Computed values

r²SCAN+U gives Rb₂Pu₂O₇ (Imma, orthorhombic) an energy above hull (E_hull) of 40 meV atom⁻¹ and a mass per unit volume of 6.76 g/cc.
r2SCAN meta-GGA predicts that CmSi2 (I41/amd) has a slope of ln(magnetic moment) vs. ln(volume) of 0.10 and a hydrostatic bulk modulus of 86.2 GPa.
r²SCAN+rVV10 shifted to the HSE06 gap gives LiPb₂US₅ (Cmc2₁, orthorhombic) a zero-frequency electronic refractive index of 2.84, a high-frequency dielectric constant of 8.06, an optical constant n at 589 nm of 3.22, a double refraction at long wavelengths of 0.277, an optical birefringence at 589 nm of 0.400 and an E_onset (direct absorption, α = 1/μm) of 2.08 eV.
r2SCAN meta-GGA predicts that YZr₂Pb (Cmcm, orthorhombic) has an electronic density of states N(EF) with SO coupling of 0.45 per eV per atom.